Formula	Symmetry	Functional	Remark	Result
Pd4SrO8	R-3m	PBEsol+DMFT	-	largest lasting moment of a d shell in the paramagnet 1.516 μB; largest instantaneous moment of a d shell 1.639 μB
FeCo3Se4S4	C2/m	PET-OMat-S (machine-learned potential)	doubtful: it includes the strain energy of another functional's geometry	formation energy -0.3 eV/atom
Cu7Ni3	C2/m	SOGGA11	doubtful: it includes the strain energy of another functional's geometry	formation energy 0.1 eV/atom
V2GaS4	I41/amd	PBEsol	-	density of states within about 0.4 eV of the Fermi level 0.612 states/eV per atom; shear modulus (Hill average) 26.90 GPa; Young's modulus (Hill average) 73.79 GPa; largest spin moment on one atom 1.798 μB; Poisson's ratio (Hill average) 0.371; longitudinal speed of sound in a polycrystal 5.687 km/s